Computed values

| Compound | Space group | Case | Functional | Result |
|---|---|---|---|---|
| alpha-LiSiNO | - | uniaxially strained by -1.2% along [010] | vdW-DF-C09 | average volume per atom 9.9 Å3/atom |
| LaBiAl$_2$O$_6$ | Imm2, No. 44 | - | r2SCAN meta-GGA | calculated band gap 3.83 eV |